Computed values

According to HSE06 hybrid DFT, a Si vacancy near the pseudomorphic Si0.75Ge0.25/Si(001) interface (2.1 Å into the Si0.75Ge0.25 from interface 1, at a site bonded to 4 Si, Fermi level at the VBM of Si0.75Ge0.25, against Si) (remark: one site in one model; not checked against measurements) has a ΔHf (q = -1) of 4.50 eV and a ΔHf (q = -2) of 5.13 eV.
At the optB88-vdW//r2SCAN+rVV10 level, the reaction [O]* + MoO2Cl2 → Cl* + [O]MoO2Cl* at a full inhibitor layer of acetic acid (bound by AcOH → C2H3O* + O* + ½ H2; 3.9 per nm²) on bare Mo(110) surface (1.54 nm² periodic slab model) (remark: not checked against measurements; an unconfirmed saddle) shows an apparent barrier (transition state vs. separated reactants) of -0.61 eV and an Ea from the adsorbed state of 1.28 eV.
At the r2SCAN+rVV10//rev-vdW-DF2 level, HF on the Mo/Si-terminated (110) surface of tetragonal MoSi2 (remark: the same calculation in rev-vdW-DF2 missed its lab check on binding energies) shows an adsorption free energy in the harmonic approximation at 200 °C and 10 Pa of 0.54 eV, an adsorption free energy in the harmonic approximation at 300 °C and 10 Pa of 0.74 eV and an adsorption free energy in the harmonic approximation at 400 °C and 10 Pa of 0.94 eV.
At the PBEsol (partly with r2SCAN force constants) + T-matrix and Boltzmann transport level, a molybdenum atom occupying a silicon lattice site (MoSi) in zincblende silicon carbide (charge state 0, 2 unpaired spins, defect concentration 1e20 cm⁻³) (remark: the same calculation in r2SCAN missed its lab check; leaves out scattering by the defect's spin or reorientation; may not be converged in the phonon mesh; from a small supercell, whose images affect the defect strongly) shows a κph at T = 200 K of 270 W m-1 K-1, a κph at T = 400 K of 158 W m-1 K-1 and a κph at T = 600 K of 113 W m-1 K-1.
According to PBE0-D3(BJ)/SMD//B3LYP-D4 with no outer waters, the aqueous conversion of [CrF(OH)3(H2O)2]⁻ (octahedral, quartet) to [CrF(OH)3(H2O)]⁻ (square pyramidal, quartet) (H₂O(l) used to balance the equation) (remark: not checked against measurements) has a ΔG°(25 °C) of 12.6 kJ mol⁻¹.
According to r2SCAN+rVV10//rev-vdW-DF2, a vanadium trialuminide(213) slab (I4/mmm, #139) (outer planes as cut: Al/Al/Al/V at depths of 0.0/0.4/0.7/1.1 Å, axes: 3.8 × 3.8 × 8.3 Å) (remark: not checked against measurements) has an E_vac − EF of 4.55 eV.
At the ωB97M-V//ωB97X-D3(BJ) level, the CF3CFCN⁺ + F + 2e⁻ channel in electron ionization of gaseous C2F5CN (parent molecule: pentafluoropropionitrile) shows a thermochemical threshold at 0 K of 14.74 eV.
At the r2SCAN meta-GGA level, H interstitial defect in a low-density amorphous InGaZnO4 network (4.75 g cm⁻³) (q = -1, O–H group with O–Zn = 2.00, 2.01, 2.06 Å and H···O = 1.73 Å to the next O) (remark: a learned potential made the glass; this method's wavenumbers just missed their lab check) shows a harmonic O–H bond-stretching wavenumber of 3046 cm-1, a d_O-H of 0.998 Å and a QTAIM charge of H of 0.60 e.
According to B2GP-PLYP-D3(BJ)//ωB97X-D3(BJ), gaseous Fe(OH)(Me-amd) (name: (N,N'-dimethylacetamidinato)(hydroxo)iron) (remark: not checked against measurements; spin-contaminated) has an adiabatic electron affinity (anion optimises to a rearranged structure) of -0.08 eV and an anion VDE (rearranged anion structure) of 0.67 eV.
At the ωB97M-V/SMD//B3LYP-D4 with no outer waters level, the aqueous species Ni(C6H4O2)2(H2O)2²⁻ (octahedral, triplet, ligand bound by 4 phenolic O; ligand, in any protonation state: catecholate) shows a lowest Wiberg bond order from Ni to the ligand's phenolic O of 0.20, a highest Wiberg bond order from Ni to the ligand's phenolic O of 0.23, a WBI_min(Ni–OH2) of 0.08 and a highest Wiberg bond index (WBI) between Ni and a coordinated water molecule of 0.12.
At the B3LYP-D4/C-PCM level, Si–Si oxidation by HO2⁻(aq) in silicon modeled as the Si(OH)3-SiH2OH cluster (stepwise oxidative pathway, 1 M etchant, 3 added explicit waters) (remark: this method missed its lab check; rough, as its top isn't a saddle) shows a free energy difference at 25 °C between the two points that fix the ωB97M-V barrier (upper minus lower) of 28.0 kJ mol⁻¹.
According to detailed balance with unit sticking on optB88-vdW//rev-vdW-DF2, Ru(Me-amd)2(CO)2 adsorbed on Ru(10-11) (Me-amd: N,N'-dimethylacetamidinate) (remark: the same calculation in rev-vdW-DF2 missed its lab check on binding energies; some starts fell apart, so it may be short-lived) has a log10 of the thermal desorption rate constant k_des in s⁻¹ at 200 °C of -30.7, a log10 of the thermal desorption rate constant k_des in s⁻¹ at 300 °C of -20.9 and a log10 of the thermal desorption rate constant k_des in s⁻¹ at 400 °C of -14.1.
At the ωB97X-D3(BJ) level, the gas-phase insertion MoH2Cp2 + SiF2 → MoH(SiHF2)Cp2 shows a Hirshfeld charge at the Mo center of the product of 0.32 e and a Hirshfeld charge at the Si center of the product of 0.27 e.
At the r2SCAN+rVV10 level, the reaction Si-O + H2O → Si-OH + H-O of one molecule with one Si-O bond in Si22C22O33H66 model of organosilicate glass (SiCOH) with a methyl-to-silicon ratio of 1 (at one 1.63 Å bond picked as typical, with the attacked Si bonded to 3 O and 1 C, and the leaving O to 2 Si at an angle of 130° to the bond, before the molecule comes) (remark: the glass is a bond-switching model) shows a net charge on the attacked Si by Bader partitioning of 3.15 e and a net atomic charge of the leaving O from Bader analysis of -1.64 e.
According to r2SCAN on r2SCAN+rVV10 geometries, a surface Al atom (bonded to 3 O, and to N of the adsorbate; 0.3 Å above the adsorbate-free surface's top heavy atom; one of 2 alike) beside intact adsorbed SiH(NMe2)3 on bare α-Al2O3(0001) (coverage 0.73 per nm²) has a Q_Bader of Al (ground state) of 2.46 e, a Bader atomic charge q(Al) in the core-hole final state, hole charge counted of 2.92 e and a range of initial-state Al 2p3/2 core-level shifts among like atoms (max − min) of 0.11 eV.
At the r2SCAN+rVV10 level, the reaction Si3H8(g) → SiH(SiH3)2* + H* (dissociative adsorption) at two top atoms that surface each other across a trough (bare Si and bare Si) on H/Si(110) surface, H-covered everywhere but the reaction site (1.25 nm² simulation cell) (remark: the saddle may be that of another motion) shows a ZPE shift of the forward reaction barrier, from the adsorbed state of -0.03 eV and a ZPE correction to the transition state energy, referenced to the separated reactants of -0.04 eV.